Computed values

- Fe9Rh3B4 (Pm): DFT-PBE magnetic moment 1.30 Bohr magnetons per atom